Sn4S3Se4Te [P3m1] (on the lattice of W4S3Se4Te) was studied in DFT-LDA, where its DOS within ~0.4 eV of E_F equals 0.489 states/eV per atom.
Within PBEsol+D3, Ga₈N₅P₃ [#156] is found to have a DOS within ~0.4 eV of E_F of 0.256 states/eV per atom.
hafnium titanium niobium silicide (HfTi₂NbSi₈) [#38] (+1.5% biaxial strain in the (001) plane) was studied in DFT-LDA, where its DOS within ~0.4 eV of E_F equals 0.351 states/eV per atom.
copper tungsten sulfide (CuWS₄) [#2] was studied in r²SCAN, where its DOS within ~0.4 eV of E_F equals 0.403 states/eV per atom.
Within GGA-PBE, intermetallic V₂Al₅ [#127] (+1% biaxial strain in the (001) plane, other dimensions held) is found to have a DOS within ~0.4 eV of E_F of 0.612 states/eV per atom.
Within r2SCAN+SOC, intermetallic Ba₃Au₂ [#148] (-1% biaxial strain in the (0001) plane) is found to have a DOS within ~0.4 eV of E_F of 0.824 states/eV per atom.
Within r²SCAN, zirconium vanadium nitride (Zr₂VN₃) [#12] is found to have a DOS within ~0.4 eV of E_F of 0.263 states/eV per atom and a maximum spin magnetic moment on a single atom of 2.039 μB.
NaGe5 [P-421m] (-1% uniaxial strain along [110]) was studied in GGA-PBEsol, where its DOS within ~0.4 eV of E_F equals 0.198 states/eV per atom and its uniaxial stress (+ tensile, − compressive) equals -1.358 GPa.
Within GGA-PBEsol, manganese platinum nitride (Mn₃PtN) [#115] (-1.2% biaxial strain in the (001) plane) is found to have a DOS within ~0.4 eV of E_F of 0.842 states/eV per atom, a maximum spin magnetic moment on a single atom of 2.699 μB, an E(ε) − E(0) of 3.798 meV/atom and an average in-plane normal stress (+ tensile, − compressive) of -4.554 GPa.
RuCoNi2Si8 [P2/m] (+2.4% biaxial strain in the (001) plane, other dimensions held) was studied in GGA-PBE, where its DOS within ~0.4 eV of E_F equals 0.317 states/eV per atom and its average in-plane normal stress (+ tensile, − compressive) equals 7.392 GPa.
molybdenum boride (Mo₅B₆) [#65] (+3% biaxial strain in the (010) plane, other dimensions held) was studied in GGA-PBEsol, where its DOS within ~0.4 eV of E_F equals 0.448 states/eV per atom, its E(ε) − E(0) equals 39.03 meV/atom and its average in-plane normal stress (+ tensile, − compressive) equals 19.88 GPa.
Mo3ReS8 [P-6m2] (-3% uniaxial strain along [1-100]) was studied in GFN1-xTB (tight binding) (remark: doubtful: it relaxed to a cell whose proportions differ from the given one's by over 8%), where its DOS within ~0.4 eV of E_F equals 0.204 states/eV per atom, its E(ε) − E(0) equals 5.711 meV/atom and its uniaxial stress (+ tensile, − compressive) equals -3.479 GPa.
Within GGA-PBE, cubic perovskite SrFeO3 [Pm-3m] (no spin) (remark: doubtful) is found to have a DOS within ~0.4 eV of E_F of 1.244 states/eV per atom.
Within r²SCAN, Sn₂W₂S₇Se [#156] is found to have a DOS within ~0.4 eV of E_F of 0.144 states/eV per atom.
Al₃B₅N₈ [#156] was studied in PBE+D2, where its DOS within ~0.4 eV of E_F equals 0.168 states/eV per atom.
Within r²SCAN, NbSi5C6 [P3m1] (+0.8% biaxial strain in the (0001) plane) is found to have a DOS within ~0.4 eV of E_F of 0.179 states/eV per atom, an E(ε) − E(0) of 2.541 meV/atom and an average in-plane normal stress (+ tensile, − compressive) of 4.386 GPa.
CdMnPI [#8] (-1% biaxial strain in the (001) plane) was studied in DFT-LDA, where its DOS within ~0.4 eV of E_F equals 0.412 states/eV per atom, its maximum spin magnetic moment on a single atom equals 3.462 μB, its E(ε) − E(0) equals 0.518 meV/atom and its average in-plane normal stress (+ tensile, − compressive) equals -0.430 GPa.
tantalum niobium nitride (TaNbN₂) [#174] (-1.5% biaxial strain in the (0001) plane) was studied in GGA-PBEsol, where its DOS within ~0.4 eV of E_F equals 0.128 states/eV per atom, its E(ε) − E(0) equals 10.98 meV/atom and its average in-plane normal stress (+ tensile, − compressive) equals -10.29 GPa.
zirconium titanium molybdenum silicide (Zr₂TiMoSi₈) [#3] was studied in r²SCAN, where its DOS within ~0.4 eV of E_F equals 0.268 states/eV per atom.
intermetallic RhCo [#187] was studied in WC, where its DOS within ~0.4 eV of E_F equals 1.257 states/eV per atom, its spin polarization around the Fermi energy equals -15.69 % and its maximum spin magnetic moment on a single atom equals 1.828 μB.
Pd4SiGe3 [P21/m] (at 12 GPa) was studied in r²SCAN, where its DOS within ~0.4 eV of E_F equals 0.248 states/eV per atom.
Zr₅AsPTe₄ [#160] (-1% biaxial strain in the (0001) plane) was studied in optB88-vdW, where its DOS within ~0.4 eV of E_F equals 0.314 states/eV per atom.
Within r2SCAN+rVV10, Sn₂Si₆C₇Ge [#156] (+1.6% biaxial strain in the (0001) plane) is found to have a DOS within ~0.4 eV of E_F of 0.086 states/eV per atom.
Within optB86b-vdW, TiB₁₂C₂ [#166] (remark: doubtful: the average over energy may be far from the value at the Fermi level itself, and can even change the other way) is found to have a DOS within ~0.4 eV of E_F of 0.267 states/eV per atom.